Within GGA-PBE, intermetallic BaSrBi (Imm2, no. 44) (-3.6% biaxial strain in the (100) plane) is found to have a unit-cell parameter a of 5.364 Å, a b lattice parameter of 5.101 Å, a lattice parameter c of 18.02 Å, a crystallographic density D$_x$ of 5.846 g/cm³, a mean NN distance of 3.431 Å and a shortest bond length from Bi to its first coordination sphere of 3.363 Å.
BaSrHfSnO$_6$ (Pmmm, no. 47) (+1.6% uniaxial strain along [010]) was studied in GGA-PBEsol (remark: doubtful), where its m$_h$* (harmonic average over directions) equals 1.148 m_0.